formula	space group	case	functional	remark	energy of substitution [eV]
SiGe	No. 91	P substituting for Si, 1 in every 32 substituted	HSE06 hybrid DFT	doubtful	0.51
BaAg₂Bi₂	No. 67	Au substituting for Bi (5-fold site), 1 in every 12 substituted	HSE06 hybrid DFT	-	0.56
Ti₄CP₂N	No. 164	Sb substituting for P, 1 in every 8 substituted	DFT-LDA	doubtful: it includes the strain energy of another functional's geometry	2.17
SrZn2Al5	Immm	Tl substituting for Al (7-fold site), 1 in 20	r2SCAN+D4+SOC	doubtful: it includes the strain energy of another functional's geometry	0.57
SnPSe₃	No. 7	Si substituting for P (site 1 of 2), 1 in every 8 substituted	PET-MAD-S 1.6 (machine-learned potential)	-	-0.81
NiAs-type IrSb	-	Ru substituting for Ir, 1 in every 24 substituted	rMS-RPBEl	doubtful: it includes the strain energy of another functional's geometry	0.16
Mg₅YPt	No. 63	Cd substituting for Mg (10-fold site), 1 in every 30 substituted	HSE06 hybrid DFT	-	-0.26
MgLa₂GeO₆	No. 148	Zr substituting for La, 1 in every 6 substituted	r2SCAN meta-GGA	-	3.54
La₂Rh₄ZnGa₃	No. 115	Ni substituting for Zn, 1 in every 4 substituted	r2SCAN+rVV10	-	0.96
BaPt₂Zn₄	No. 136	Au substituting for Pt, 1 in every 8 substituted	r2SCAN meta-GGA	-	0.66
ZnAl2Se4	I41/amd	Te substituting for Se, 1 in 32	HSE06 hybrid DFT	doubtful: it includes the strain energy of another functional's geometry	0.99
pyrite-type SnO2	Pa-3	Ta substituting for Sn, 1 in 8	vdW-DF-C09	-	-3.80
hexagonal WC	P-6m2	Pb substituting for W, 1 in 18	optB88-vdW	doubtful: it includes the strain energy of another functional's geometry	8.64
Ag₂CdSnS₂Se₂	No. 42	O substituting for S, 1 in every 8 substituted	r2SCAN meta-GGA	-	-0.48
LiSn₂BiSe₄	No. 10	Hf substituting for Bi, 1 in every 4 substituted	optB88-vdW	doubtful: it includes the strain energy of another functional's geometry	-2.03
SnSi₅C₄Ge₂	No. 25	As substituting for C (site 1 of 4), 1 in every 16 substituted	HSE06 hybrid DFT	-	0.49
beta-In₂S₃	-	Hg substituting for In (site 2 of 3), 1 in every 16 substituted	DFT-LDA	doubtful: it includes the strain energy of another functional's geometry	1.90
In₆Al₂P₅As₃	No. 1	Sn substituting for P (site 3 of 5), 1 in every 10 substituted	r2SCAN meta-GGA	-	1.82
rock-salt SnSe	-	B substituting for Sn, 1 in every 16 substituted	r2SCAN+SOC	doubtful	1.84
ThTl₂Au₂Te₄	No. 12	Pb substituting for Tl, 1 in every 8 substituted	HSE06 hybrid DFT	doubtful: it includes the strain energy of another functional's geometry	1.16
In₃Ga₃S₂Te₄	No. 8	Se substituting for S (site 1 of 2), 1 in every 6 substituted	optB88-vdW	doubtful: it includes the strain energy of another functional's geometry	0.19
AlAsSiS	-	In substituting for Al in a sheet, 1 in every 12 substituted	GGA-PBEsol	-	0.74
WMo₉Ge₆	No. 5	vanadium substituting for Mo (6-fold site), 1 in every 18 substituted	PET-OMat-S (machine-learned potential)	-	-0.64
Ti₂VO₅	No. 15	Pb substituting for Ti, 1 in every 8 substituted	HSE06 hybrid DFT	doubtful: it includes the strain energy of another functional's geometry	6.14
V3Co	Pm-3n	Au substituting for Co, 1 in 8	HSE06 hybrid DFT	-	0.46
MnGaGe	No. 129	Co substituting for Mn, 1 in every 8 substituted	r2SCAN meta-GGA	-	0.26
L12 TaRh₃	-	W substituting for Rh, 1 in every 24 substituted	HSE06 hybrid DFT	-	1.51
Zr₃S₂Se₄	No. 156	Br substituting for Se (site 4 of 4), 1 in every 16 substituted	HSE06+D3(BJ)	doubtful: it includes the strain energy of another functional's geometry	-0.15
YTi2Co3	P4/mmm	Hf substituting for Ti, 1 in 8	GGA-PBEsol	doubtful: the cells may be in different spin or electronic states, so their differences needn't come from the stated change	0.17
Ga8PAs5Sb2	Pmm2	Ge substituting for As (site 2 of 3), 1 in 10	HSE06 hybrid DFT	doubtful: it includes the strain energy of another functional's geometry	1.55
BiNbO4	P-1	In substituting for Bi (7-fold site), 1 in 4	r2SCAN meta-GGA	-	-0.76
γ-Nb4N3	I4/mmm	Pb substituting for Nb (5-fold site), 1 in 20	GGA-PBEsol	-	5.65